Formula & System & Method & Remark & EA (bulk band edge, mean of both faces) [eV] \\
\hline
a free-standing (111) film of 5 cation layers cut from monoclinic (P21/c) HfO2 & at +3% biaxial strain, bare & one-shot HSE06 on r²SCAN+rVV10 orbitals and geometries & not checked against measurements; the k-mesh can miss a band edge & 2.26 \\
free-standing Hf$_{0.5}$Zr$_{0.5}$O$_{2}$ slab (parent phase: monoclinic P21/c, orientation: ($\bar{1}$11), cation layers: 2) & Hf and Zr in alternate planes, with 4 H2O taken up on each face per 44 Å² cell & r²SCAN+rVV10 & not checked against measurements; some molecules are loosely bound and turn easily; sensitive to the arrangement of H; the k-mesh can miss a band edge & 1.18 \\
free-standing ZrO$_{2}$ slab (parent phase: monoclinic P21/c, orientation: (100), cation layers: 6) & with 1 × (O replaced by 2 Cl) on each face per 28 Å² cell & one-shot HSE06 on r²SCAN+rVV10 orbitals and geometries & not checked against measurements; the k-mesh can miss a band edge & 4.32 \\